Simulation summary

Formula & Space group & Method & Result \\
\hline
C14H6CoKN2O8 & I41/a & DFT-HSE06 & calculated Eg^dir 4.57 eV; calculated fundamental gap including spin–orbit effects 4.55 eV \\
FrPH2 & Pmmn & DFT-HSE06 & calculated Eg^dir 2.58 eV; calculated fundamental gap including spin–orbit effects 2.57 eV; calculated direct band gap with SOC 2.57 eV \\
K3BeH5 & I4/mcm & DFT-HSE06 & calculated Eg^dir 5.02 eV; calculated fundamental gap including spin–orbit effects 5.01 eV \\
RbCuIn2Br8 & R-3 & DFT-HSE06 & calculated Eg^dir 2.58 eV; calculated fundamental gap including spin–orbit effects 2.54 eV \\
Tl3Sc3US8 & R-3m & r2SCAN+rVV10 & calculated Eg^dir 0.85 eV; calculated fundamental gap including spin–orbit effects 0.63 eV \\
Rb2AgLuF6 & I4/m & DFT-HSE06 & calculated Eg^dir 5.19 eV; calculated fundamental gap including spin–orbit effects 4.86 eV \\
NaCaRhH6 & F-43m & DFT-HSE06 & calculated Eg^dir 4.75 eV; calculated fundamental gap including spin–orbit effects 4.14 eV \\
NaMnBrF2 & P21/m & r2SCAN+U & calculated Eg^dir 4.22 eV \\